Calculated properties

HSEsol run on B₂TaNbO₈ (I4̄m2) (remark: doubtful: it includes the strain energy of another functional's geometry) finished: mixing enthalpy with respect to I41/amd BNbO₄ and I41/amd BTaO₄ = -0.178 meV/atom